beta-Si<sub>3</sub>N<sub>4</sub>, substitutional Nb impurity at the Si site (NbSi), charge +1, atom: N with 2 Si at 1.75 Å and 1 Nb at 1.92 Å, 1.9 Å from the defect; r²SCAN ΔSCF (remark: such values missed their lab check); N 1s core-level shift relative to the same site in the perfect crystal 0.60 eV; N 1s BE shift referenced to the mean over N sites in the pristine host 0.70 eV; initial-state contribution to the N 1s core-level shift relative to the same site in the perfect crystal 1.10 eV; final-state term of the N 1s CLS (referenced to the equivalent site in the defect-free bulk) -0.50 eV
pair of neutral Kr and Cs atoms in vacuum, lowest electronic state found, head-on collision, by centre-of-mass energy; scalar-relativistic MP2 (remark: not checked against measurements); minimum approach distance at an energy of 1 eV 2.789 angstrom; minimum approach distance at an energy of 3 eV 2.446 angstrom; minimum approach distance at an energy of 10 eV 2.052 angstrom; minimum approach distance at an energy of 30 eV 1.679 angstrom; minimum approach distance at an energy of 100 eV 1.286 angstrom; minimum approach distance at an energy of 300 eV 0.968 angstrom
gas-phase reaction TaF → Ta + F; ωB97M-V//PBE0-D3(BJ) (remark: spin-orbit coupling is treated only roughly); ΔH<sub>diss</sub>(298 K) of the bond 553.9 kJ mol⁻¹; ΔG (298 K, 1 bar) 523 kJ mol⁻¹; ΔG (500 K, 1 bar) 501 kJ mol⁻¹; ΔG (700 K, 1 bar) 479 kJ mol⁻¹
methylated a-SiO<sub>2</sub> slab modeling SiOCH, bearing 2.8 Si-CH<sub>3</sub> groups and 1.4 OH groups per nm², RuO4 adsorbed on a full inhibitor layer of pivalic acid (bound by tBuCOOH + OH* → C5H9O2* + H2O; 0.7 per nm²), 1.45 nm² cell, gas at 10 Pa; transition-state theory on r²SCAN+rVV10 (remark: not checked against measurements; one patch of a glass that a learned potential made; the slab may have a lower form; with estimated vibrations); common logarithm of the fraction of sites occupied by the intact molecule at equilibrium at 250 °C, disregarding reactions -6.3
In-Zn-O in the amorphous phase (In:Zn at. ratio 1:3), Zn atom (neighbours O at 1.94, 1.96 and 2.03 Å; H at 1.64 Å; nearest metal Zn at 2.79 Å; 1.64 Å from the defect) at an O vacancy holding two H (charge 0; as two H on metals; the missing O was bonded to 2 In and 2 Zn; nearest metals Zn at 1.9 Å, Zn at 2.3 Å, In at 2.4 Å, In at 2.6 Å and Zn at 2.7 Å); r2SCAN (remark: such values missed their lab check; a learned potential made the glass; includes a lasting rearrangement of the glass); ⁶⁷Zn quadrupole coupling constant (C_Q) 30.3 MHz; quadrupole asymmetry parameter η 0.51
vacant O site near the interface of orthorhombic-phase Hf<sub>0.5</sub>Zr<sub>0.5</sub>O<sub>2</sub>(100) on amorphous SiO<sub>2</sub>, 1.8 Å into the orthorhombic Hf0.5Zr0.5O2 from interface 2, total charge +1, reaction: H in the O vacancy → the vacancy + H on a nearby anion; r²SCAN + transition-state theory with a kT/h prefactor (remark: one path at one site in one model; an end point may not be fully relaxed; not checked against measurements); log10 k_−1 (k_−1 in s⁻¹, reverse step, ZPE-corrected) at 125 °C 3.9; log10 k_−1 (k_−1 in s⁻¹, reverse step, ZPE-corrected) at 400 °C 7.8
Ga dangling bond (backed by three N) with added H near the interface of SiO2 on the polar faces of GaN, 0.7 Å into the GaN from interface 1, the Ga face, (0001), of GaN against SiO2; HSE06 (remark: one site in one model; the passivant doesn't stay bonded at the defect; the defect moves or rebonds away from this site); net spin moment of the cell at charge +1 1 Bohr magnetons; Hirshfeld spin population of the most spin-polarized atom, Ga, charge state +1 0.44 Bohr magnetons
splitting of the silicon–hydrogen bond of Si(GeH<sub>3</sub>)<sub>2</sub>(SiH<sub>3</sub>)–H (a cluster mimicking SiGe) by the HF<sub>2</sub>⁻ anion in water, 3 further explicit waters, etchant at 1 mol/L, associative path; LC-ωPBE-D3(BJ)/SMD//B3LYP-D4 (remark: this method missed its lab check); Gibbs free energy of activation ΔG‡ at 25 °C for the greatest climb from the reactants or any previously reached minimum 94.3 kJ mol⁻¹; log10 of the reaction rate per bond in 1/s from the Eyring equation at 25 °C with 1 M etchant -3.7
bare Ir(111), C atom (in CH3; bonded to 3 H, and to Ir of the surface) of the adsorbed product of the step NMe2* → NMe* + CH3* (earlier: NMe2 is adsorbed alone), coverage 0.98 per nm²; r²SCAN on r²SCAN+rVV10 geometries (remark: the product may have lower forms); ground-state Bader charge of C -0.17 e; final-state partial charge on C from Bader analysis, including the charge of the core hole -1.10 e; increase in the adsorbate's Bader electron population with the core hole (an overestimate of the charge transfer) 0.71
hexagonal La<sub>2</sub>O<sub>3</sub>, interstitial Pd (Pd<sub>i</sub>); DD-RSH-CAM (remark: a lower state may be missing; less sure for a partly filled d or f shell; r2SCAN misplaces the host's 4f levels; the host's gap may be too wide; this method missed its lab check); E(4+/2+) - E<sub>VBM</sub> 1.50 eV; E<sub>CBM</sub> - E(4+/2+) 4.78 eV; E(2+/+) - E<sub>VBM</sub> 2.65 eV; E<sub>CBM</sub> - E(2+/+) 3.63 eV; E(+/0) - E<sub>VBM</sub> 3.36 eV; E<sub>CBM</sub> - E(+/0) 2.92 eV
interstitial fluorine impurity at a Σ5 [001](210) symmetric tilt boundary in RuAl (CsCl structure), 0.84 solute atoms per nm²; r2SCAN; minimum F-Al distance 2.02 angstrom; minimum F-Ru distance 2.39 angstrom; segregation-induced normal expansion of the grain boundary, relative to the undecorated boundary 0.07 angstrom
CH3NH2 adsorbed on Ru(10-15); optB88-vdW//rev-vdW-DF2 (remark: the same calculation in rev-vdW-DF2 missed its lab check); adsorption energy ΔE<sub>ads</sub> (exothermic negative) -1.56 eV; formation energy referenced to gas-phase CH<sub>4</sub>, NH<sub>3</sub> and H<sub>2</sub> -0.53 eV
CsCl-type RuSi [Pm-3m, #221], r2SCAN structure; r²SCAN with spin–orbit coupling + Boltzmann transport with a constant mean free path (remark: the same calculation in r2SCAN missed its lab check; the mean Hall coefficient's sign depends on the scattering that is assumed); ordinary R<sub>H</sub> at 295 K (low-field limit, negative if electron-like) -3.49 ×10⁻¹⁰ m³/C
sphalerite-type GaN with Zn and Zr occupying 4.17% and 4.17% of the cation sublattice, respectively, stress-free, one quasi-random Ga44Zn2Zr2N48 cell; HSE06 on r²SCAN+rVV10 geometries (remark: not checked against measurements); relative energy with respect to the wurtzite phase 31.2 meV per formula unit
gas-phase protolysis RuCp2 + HCl → RuCpCl + CpH; r²SCAN-D4//ωB97X-D3(BJ) (remark: the same calculation in ωB97M-V missed its lab check on activation energies; the saddle lies below the separated products); H(TS) − H(separated reactants) at 298 K on the singlet (S = 0) surface 128.7 kJ mol⁻¹
Mo_S substitutional impurity in unsupported Janus monolayer MoSSe with 2H structure; dielectric-dependent range-separated hybrid r²SCAN (remark: such values missed their lab check); E(+/0) - E<sub>VBM</sub> 0.86 eV; E<sub>CBM</sub> - E(+/0) 1.74 eV; Fermi-level position of the +1/0 charge-state transition, with the vacuum level as zero -5.48 eV; E(0/-) - E<sub>VBM</sub> 1.78 eV; E<sub>CBM</sub> - E(0/-) 0.81 eV; Fermi-level position of the 0/-1 charge-state transition, with the vacuum level as zero -4.55 eV